First-principles data

compound  symmetry  case  method  result
Fr2Na3I5  C2/m  (010) surface, 7.4 Å film  HSE06 hybrid DFT  ionization energy 5.6 eV
Ti2Rh  I4/mmm  (110) surface, 8.6 Å film  HSE06 hybrid DFT  work function 4.3 eV